Calculated properties

delafossite copper gallium oxide, -1.2% isotropic strain within the (0001) plane
functional: PET-OMat-S (machine-learned potential)
average lattice thermal conductivity at 300 K: 20.84 W/m-K
lattice thermal conductivity κ⊥ (normal to c) at 300 K: 15.43 W/m-K
c-axis component of the lattice thermal conductivity tensor at 300 K: 31.66 W/m-K
directionally averaged lattice thermal conductivity at 300 K without isotope scattering: 21.17 W/m-K